First-principles data

rutile MgF2 in P42/mnm, neutral F vacancy, under -1.6% of biaxial strain in the (001) plane, 24-atom cell
functional: GGA-PBE
net μ_spin per cell: 1 μB
maximum site-projected spin moment: 0.040 μB

SnTiS2Se2 in Cm, no. 8
functional: rev-vdW-DF2
N(E) within ~0.2 eV of E_F: 0.240 states/eV per atom

ordered TaAs0.25P0.75 in C2, no. 5
functional: PET-OMAD-S (machine-learned potential)
B_0: 197 GPa

Ti2LiO4 in I4_1/amd, no. 141, point defect Na_Li, sublattice concentration 1/4
functional: DFT-LDA
remark: doubtful: it includes the strain energy of another functional's geometry
substitutional energy: 0.9 eV

NbTaLiNaS6 in R3, no. 146
functional: GGA-PBE
harmonic mean of the directional hole effective masses: 1.053 m_0

Ti2NiCoO6 in R3, no. 146
functional: optB88-vdW+U
remark: not the ground state
maximum site-projected spin moment: 2.656 μB

gallium telluride, 2D slab, +2.4% in-plane biaxial strain
functional: DFT-LDA
ionization energy: 5.3 eV

rutile germania (101) surface, 4.8 Å slab
functional: DFT-LDA
remark: doubtful: it includes the strain energy of another functional's geometry
E_surf: 1.3 J/m2

Hf4C3N in Pm-3m, no. 221
functional: GGA-PBEsol
N(E) within ~0.4 eV of E_F: 0.194 states/eV per atom

ordered ZnS0.5Se0.5 (11-20) surface in R3m, no. 160, 5.8 Å slab
functional: HSE06@PBE
ionization energy: 6.5 eV

CrB-type CaSi in Cmcm, (001) surface, 3.9 Å film
functional: RPBE
workfunction: 2.7 eV

Sn2CuAu (11-20) surface in P-6m2, no. 187, 10.6 Å slab
functional: r²SCAN
workfunction: 4.4 eV